When W substituting for Si at the coincidence interface of Si-terminated CoSi2(111) with Ta-terminated WC-type TaN(0001) (one solute atom per 0.86 nm², matched at 7:12 surface cells, rotated by 10.9°, TaN strained by -2.2% and -2.2%) is calculated with r²SCAN (remark: not checked against measurements; an idealized interface, with no sites tried inside the TaN; may depend strongly on the coverage; the conductor would break within itself first), the ΔEFS of a substitutional solute, bulk CoSi₂ site to CoSi₂ fracture surface (negative if bound) is -0.32 eV.